Al1 Ni1 in Pm-3m, cubic, sulfur interstitial (Sᵢ), at 1 bar S₂, assuming no compound formation; RPBE on rescaled r2SCAN geometries (remark: not checked against measurements); log10 of the solubility in S atoms per host atom (100 °C) -50.0; log10 of the solubility in S atoms per host atom (400 °C) -29.5; log10 of the solubility in S atoms per host atom (800 °C) -20.0
Al3 Sc1 in Pm-3m, cubic, sulfur interstitial (Sᵢ), at 1 bar S₂, assuming no compound formation; RPBE on rescaled r2SCAN geometries (remark: not checked against measurements); log10 of the solubility in S atoms per host atom (100 °C) -26.4; log10 of the solubility in S atoms per host atom (400 °C) -16.4; log10 of the solubility in S atoms per host atom (800 °C) -11.8
Ir in Fm-3m, cubic, sulfur interstitial (Sᵢ), at 1 bar S₂, assuming no compound formation; RPBE on rescaled r2SCAN geometries (remark: not checked against measurements; the small cell strains the interstitial, raising its energy); log10 of the solubility in S atoms per host atom (100 °C) -64.5; log10 of the solubility in S atoms per host atom (400 °C) -38.2; log10 of the solubility in S atoms per host atom (800 °C) -25.9
Ru1 Si1 in Pm-3m, cubic, sulfur interstitial (Sᵢ), at 1 bar S₂, assuming no compound formation; r2SCAN+rVV10 on rescaled r2SCAN geometries (remark: not checked against measurements; the small cell strains the interstitial, raising its energy); log10 of the solubility in S atoms per host atom (100 °C) -86.2; log10 of the solubility in S atoms per host atom (400 °C) -49.8; log10 of the solubility in S atoms per host atom (800 °C) -32.8
Mo in Im-3m, interstitial S, under 1 bar each of H2S and H2, if no compound forms; r2SCAN+rVV10 on rescaled r2SCAN geometries (remark: not checked against measurements); log10 of the solubility in S atoms per host atom (100 °C) -57.1; log10 of the solubility in S atoms per host atom (400 °C) -32.8; log10 of the solubility in S atoms per host atom (800 °C) -21.4
Pd in Fm-3m, S trapped at a vacancy, vacancies in equilibrium, under 1 bar of S2, if no compound forms; r2SCAN (remark: not checked against measurements; run without spin, though r2SCAN would give the crystal moments; beyond the dilute limit, so only a formal value); log10 of the solubility in S atoms per host atom (100 °C) 4.0; log10 of the solubility in S atoms per host atom (400 °C) 0.7; log10 of the solubility in S atoms per host atom (800 °C) -0.8
Al2 Cu1 in I4/mcm, tetragonal, sulfur interstitial (Sᵢ), in 1 bar H₂S + 1 bar H₂, provided no compound precipitates; r2SCAN (remark: not checked against measurements); log10 of the solubility in S atoms per host atom (100 °C) -10.9; log10 of the solubility in S atoms per host atom (400 °C) -7.4; log10 of the solubility in S atoms per host atom (800 °C) -5.7
Al1 Ru1 in Pm-3m, cubic, sulfur interstitial (Sᵢ), at 1 bar S₂, assuming no compound formation; r2SCAN+rVV10 on rescaled r2SCAN geometries (remark: not checked against measurements); log10 of the solubility in S atoms per host atom (100 °C) -33.6; log10 of the solubility in S atoms per host atom (400 °C) -20.9; log10 of the solubility in S atoms per host atom (800 °C) -15.0
W in Im-3m, cubic, sulfur interstitial (Sᵢ), at 1 bar S₂, assuming no compound formation; RPBE on rescaled r2SCAN geometries (remark: not checked against measurements); log10 of the solubility in S atoms per host atom (100 °C) -78.4; log10 of the solubility in S atoms per host atom (400 °C) -45.6; log10 of the solubility in S atoms per host atom (800 °C) -30.4
Si2 Ti1 in Fddd, orthorhombic, sulfur interstitial (Sᵢ), S pushes one Si aside and takes its lattice position, H₂S/H₂ atmosphere at 1 bar of each gas, barring compound formation; PBEsol on rescaled r2SCAN geometries (remark: not checked against measurements); log10 of the solubility in S atoms per host atom (100 °C) -35.3; log10 of the solubility in S atoms per host atom (400 °C) -20.7; log10 of the solubility in S atoms per host atom (800 °C) -13.8
Ni1 Si1 in Pnma, orthorhombic, sulfur interstitial (Sᵢ), S on the Ni site with the host atom pushed off it, p(S₂) = 1 bar, assuming no compound formation; r2SCAN+rVV10 on rescaled r2SCAN geometries (remark: not checked against measurements); log10 of the solubility in S atoms per host atom (100 °C) -43.5; log10 of the solubility in S atoms per host atom (400 °C) -26.4; log10 of the solubility in S atoms per host atom (800 °C) -18.4
Al1 Ti1 in P4/mmm, tetragonal, sulfur interstitial (Sᵢ), at 1 bar S₂, assuming no compound formation; RPBE on rescaled r2SCAN geometries (remark: not checked against measurements; run without spin, though r2SCAN would give the crystal moments); log10 of the solubility in S atoms per host atom (100 °C) -7.1; log10 of the solubility in S atoms per host atom (400 °C) -6.4; log10 of the solubility in S atoms per host atom (800 °C) -6.0